{"compound": "B replacing Ge or Si at the interface between Si0.5Ge0.5 and the Si(001) substrate", "system": "2D concentration of 0.84×10¹⁴ atoms per cm²", "method": "DFT-r2SCAN", "remark": "the alloy is an ordered stand-in", "energy of segregation from the silicon interior to the interface [eV]": -0.15, "interfacial segregation energy relative to bulk Si0.5Ge0.5 [eV]": 0.05}